{"compound": "clean (110) surface of GaSb", "system": "reaction PH2C(CH3)3(g) → PHC(CH3)3* + H* (dissociative adsorption; PHC(CH3)3 goes to the Ga atom and H to the Sb atom) at two bonded surface atoms (bare Ga and bare Sb), 1.58 nm² cell", "method": "r2SCAN+rVV10", "q_Bader of the reacting Sb atom at the TS [e]": -0.22, "q_Bader of the reacting Ga atom at the TS [e]": 0.45, "q_Bader of the reacting P atom at the TS [e]": 0.67, "q_Bader of the reacting H atom at the TS [e]": -0.11}